{"formula": "Ru3Ir2Ni (11-20) surface", "sg": "P3m1", "case": "slab thickness = 6.7 Å", "xc": "GGA-PBEsol", "γ_surf [J/m2]": 3.48}
{"formula": "InCu3O2 (110) surface", "sg": "Cmce", "case": "slab thickness = 11.4 Å", "xc": "r2SCAN+rVV10", "γ_surf [J/m2]": 0.71}
{"formula": "CaP4 (010) surface", "sg": "P21/c", "case": "slab thickness = 12.9 Å", "xc": "r2SCAN+D3(BJ)-ATM", "γ_surf [J/m2]": 0.93}
{"formula": "CaRuGa2 (11-20) surface", "sg": "R-3m", "case": "slab thickness = 10.5 Å", "xc": "WC", "remark": "doubtful: it includes the strain energy of another functional's geometry", "γ_surf [J/m2]": 1.37}